{"compound": "B5N2P2As", "space_group": "Cm", "system": "neutral As vacancy defect, 40-site supercell", "method": "r2SCAN", "calculated largest energy gap near the Fermi level [eV]": 0.424, "calculated highest occupied to lowest unoccupied eigenvalue gap [eV]": 0.341}
{"compound": "MgCd5S3Te3", "space_group": "Pm", "method": "PBEsol", "calculated largest energy gap near the Fermi level [eV]": 0.608, "calculated highest occupied to lowest unoccupied eigenvalue gap [eV]": 0.608}
{"compound": "SnPtS2Te2", "space_group": "Cm", "method": "PBE0", "calculated largest energy gap near the Fermi level [eV]": 0.565, "calculated highest occupied to lowest unoccupied eigenvalue gap [eV]": 0.565}
{"compound": "WMoSe2Te2", "space_group": "P3m1", "system": "Bi on the W site, +2.25% (0001) epitaxial strain, dopant fraction 1/4", "method": "PBEsol", "calculated largest energy gap near the Fermi level [eV]": 0.254, "calculated highest occupied to lowest unoccupied eigenvalue gap [eV]": 0.000}